First-principles data

When defect complex of Ge_In and H near the interface of amorphous HfO2 on amorphous In2O3 (3.1 Å from interface 1 on the amorphous In2O3 side) is calculated with TASK (remark: one site in one model; shallow levels aren't counted), the stable charge with the Fermi level at the VBM of amorphous In2O3 is 4 e and the stable charge with the Fermi level at the CBM of amorphous In2O3 is 2 e.